{"formula": "interstitial H at the Σ3 (112)[1-10] symmetric tilt grain boundary in diamond-cubic Si", "case": "most stable interstitial site, charge -1, one solute atom per 1.45 nm²", "xc": "DFT (r2SCAN)", "remark": "not checked against measurements; no finite-size charge correction", "segregation energy from interstitial solution in bulk silicon (negative when the solute is bound) [eV]": -0.75}